First-principles data

Task: estimate the RPA@r²SCAN result for AlWB4 (P6/mmm) (remark: doubtful: it includes the strain energy of another functional's geometry).
Answer: heat of formation -0.08 eV/atom

Q: What does HSE06 give for Na2CdZnF6 (Fm-3m)?
A: The theoretical smallest direct gap is 4.945 eV.

Task: estimate the PBEsol result for LiSrAs (P-6m2) (remark: without LO-TO splitting).
Answer: top zone-centre optical mode 406 cm-1

Task: estimate the rSCAN result for Sc2Si3 (Imm2).
Answer: heat of formation -0.57 eV/atom

Q: What does PBEsol give for Mg5ZnO6 (P4/mmm) (+2% biaxial strain in the (001) plane)?
A: The E_strained − E_unstrained is 6.603 meV per atom and the mean in-plane normal stress in the tension-positive convention is 5.615 GPa.

Task: estimate the r²SCANh result for ordered Sn0.125Ge0.125Si0.75 (P-42m) (-1.2% biaxial strain parallel to (001)).
Answer: theoretical band gap 0.61 eV

Task: estimate the r2SCAN result for Ga3N2As (P3m1) (remark: without LO-TO splitting).
Answer: top zone-centre optical mode 650 cm-1

Q: What does r²SCAN+D3(BJ) give for WTaSe3S (Pm) (-1.5% biaxial strain parallel to (001))?
A: The cell volume per atom is 20.0 A^3/atom.